Calculated properties

Formula & Symmetry & Case & Functional & Remark & Formation energy [eV] \\
\hline
Nb$_{2}$V$_{3}$Al & R-3m, no. 166 & Al$_{\mathrm{Nb}}^{0}$ center, vs. pure elements, 24 atoms/cell & DFT-PBEsol & - & 0.4 \\
In$_{3}$GeO$_{6}$ & Cmc2$_{1}$, no. 36 & Vac$_{\mathrm{O}}^{0}$ center (site 1 of 4), vs. pure elements, 40 atoms/cell & DFT-HSE06 & doubtful: it includes the strain energy of another functional's geometry & 2.6 \\
Sr$_{3}$NiAl$_{3}$Ge$_{2}$ & P31m, no. 157 & Vac$_{\mathrm{Al}}^{0}$ center, vs. pure elements, 27 atoms/cell & DFT-HSE06 & doubtful: it includes the strain energy of another functional's geometry & 1.1 \\
MgZnSn3O8 & Cm & neutral Sn vacancy (site 1 of 2), 26-atom cell, from the pure elements & r²SCAN+rVV10 & doubtful: it includes the strain energy of another functional's geometry & 10.8 \\